Calculated properties

| Compound | Space group | System | Method | Remark | Highest zone-center phonon [cm-1] |
|---|---|---|---|---|---|
| hcp Pb | P63/mmc | started as hcp | PET-OMAD-S (machine-learned potential) | without LO-TO splitting | 61 |